First-principles data

According to PBEsol on r2SCAN geometries, Y at an Ti site in a-Ti42Si8N50 (mean across local environments, one per site) (remark: not checked against measurements; a learned potential made the glass; some hops differ from the host atom's; other atoms move most in some hops; sites were chosen for an easy hop of the host's atom) has a vacancy-hop activation energy relative to Ti self-diffusion (migration barrier difference minus binding energy) of -0.74 eV.